Relaxed structures from a DFT study of C on B's site next to N on B's site in BN (P63/mmc); at the measured lattice

They can include metastable forms, forms that only their symmetry keeps from distorting, and reference structures, such as a clean host or a free molecule. Many lattices were held, and may come from another functional. Learned potentials proposed many of the starting structures, and made any amorphous part.

A supercell with the defect (82 B, 1 C and 85 N atoms, charge -1), relaxed in r2SCAN:
168
Lattice="-8.764 6.5056 -6.661 -8.764 6.5056 6.661 8.764 6.5056 -6.661" pbc="T T T"
N 0.016 11.593 -11.674
B -1.239 12.311 -11.654
N -1.241 13.756 -11.643
N -5.008 14.454 -8.374
N -6.263 16.625 -8.397
B -6.261 9.397 -8.326
B -3.756 9.396 -8.326
B -1.25 9.397 -8.328
B 1.257 9.396 -8.289
N -5.008 10.119 -8.321
N -2.504 10.119 -8.328
N 0.001 10.119 -8.322
N 2.505 10.119 -8.271
B -5.008 11.567 -8.319
B -2.505 11.566 -8.322
B 0 11.564 -8.326
N -6.26 12.288 -8.325
N -3.756 12.288 -8.323
N -1.252 12.288 -8.33
B -6.257 13.736 -8.341
B -3.76 13.736 -8.334
B -1.254 13.735 -8.33
N -2.504 14.457 -8.341
B -5.01 15.899 -8.346
B 3.756 9.386 -8.209
N 3.755 7.958 -8.04
N -5.107 16.101 -5.544
C -6.201 16.703 -5.243
N -7.41 15.976 -5.1
N -6.261 5.088 -4.996
N -3.757 5.106 -5.045
N -1.261 5.068 -5.018
N 1.253 5.069 -4.984
N 3.767 5.074 -4.974
N 6.278 5.077 -4.988
B -7.508 5.811 -4.977
B -5.001 5.815 -5.006
B -2.501 5.806 -5.006
B -0.003 5.787 -4.996
B 2.509 5.794 -4.974
B 5.02 5.8 -4.976
N -2.492 7.247 -4.987
N 0.01 7.236 -4.989
N 2.514 7.241 -4.967
N 5.021 7.247 -4.967
N -7.504 7.251 -4.966
N -5.006 7.253 -4.971
B -8.755 7.976 -4.981
B -6.254 7.974 -4.97
B -3.746 7.965 -4.982
B -1.238 7.964 -4.994
B 1.262 7.964 -4.982
B 3.767 7.97 -4.974
B 6.271 7.976 -4.978
N -8.752 9.42 -4.996
N -6.253 9.408 -4.976
N -3.74 9.4 -4.986
N -1.234 9.406 -5.009
N 1.266 9.413 -4.992
N 3.771 9.419 -4.973
B -7.498 10.142 -4.999
B -2.488 10.125 -5.014
B 0.013 10.138 -5.008
B 2.518 10.14 -4.987
B -9.997 10.153 -4.999
N -9.985 11.601 -5.011
N -7.488 11.581 -5.017
N -2.488 11.56 -5.035
N 0.009 11.584 -5.018
B -8.719 12.331 -5.018
B -1.255 12.307 -5.027
N -8.678 13.78 -5.032
N -1.29 13.75 -5.032
B -9.945 14.479 -5.028
B -7.357 14.495 -4.993
B -2.597 14.462 -4.982
N -9.96 15.929 -5.016
B -8.703 16.658 -5.041
B -4.994 10.119 -4.949
N -4.99 11.539 -4.873
B -6.226 12.288 -4.897
B -3.745 12.269 -4.905
N -6.174 13.706 -4.78
N -3.784 13.678 -4.779
N -4.971 14.19 -4.115
B -0.002 2.891 -1.666
N -1.253 3.614 -1.659
N 1.251 3.614 -1.665
B -6.259 5.054 -1.65
B -3.756 5.054 -1.65
B -1.252 5.059 -1.668
B 1.253 5.061 -1.663
N -7.512 5.782 -1.668
N -5.008 5.782 -1.657
N -2.504 5.782 -1.67
N 0 5.783 -1.672
B -7.512 7.227 -1.668
B -5.008 7.226 -1.664
B -2.504 7.227 -1.673
B 0.002 7.229 -1.678
N -8.763 7.951 -1.672
N -6.26 7.951 -1.663
N -3.756 7.951 -1.666
N -1.253 7.952 -1.68
N 1.252 7.951 -1.695
B -11.269 9.397 -1.684
B -8.763 9.398 -1.668
B -6.26 9.398 -1.652
B -3.757 9.398 -1.656
B -1.254 9.398 -1.68
B 1.253 9.397 -1.706
N -12.519 10.12 -1.703
N -10.014 10.121 -1.679
N -7.511 10.121 -1.655
N -2.506 10.121 -1.662
N -0.002 10.121 -1.693
B -15.026 11.561 -1.709
B -12.519 11.562 -1.695
B -10.013 11.566 -1.675
B -0.004 11.566 -1.686
N -13.773 12.287 -1.694
N -11.267 12.288 -1.685
N -8.762 12.29 -1.655
N -1.255 12.289 -1.662
B -13.772 13.732 -1.68
B -11.266 13.733 -1.678
B -8.757 13.736 -1.653
B -1.261 13.736 -1.657
N -15.025 14.456 -1.675
N -12.52 14.456 -1.674
N -10.014 14.457 -1.67
B -2.508 2.89 -1.631
N -3.757 3.614 -1.607
N -5.008 10.12 -1.637
B -7.506 11.57 -1.635
B -5.008 11.57 -1.607
B -2.51 11.57 -1.642
N -6.259 12.29 -1.583
N -3.758 12.29 -1.588
B -3.772 13.741 -1.554
N -7.507 14.457 -1.613
N -2.51 14.457 -1.617
B -6.246 13.74 -1.548
B -12.596 10.173 1.44
B -7.506 5.803 1.649
N -7.519 7.249 1.644
N -2.459 7.258 1.643
B -8.796 7.962 1.638
N -11.343 9.416 1.588
B -10.071 10.12 1.633
N -2.488 2.919 1.675
B -3.741 3.64 1.676
N -6.247 5.083 1.662
N -3.734 5.088 1.664
B -4.991 5.806 1.66
B -2.474 5.812 1.652
N -4.99 7.252 1.657
B -6.258 7.968 1.656
B -3.725 7.971 1.654
N -8.792 9.409 1.656
N -6.259 9.413 1.667
N -3.73 9.417 1.664
B -7.528 10.127 1.668
B -4.996 10.133 1.673
B -2.466 10.136 1.662
N -7.514 5.782 4.968
B -7.515 7.228 4.98
N -8.767 7.951 4.991
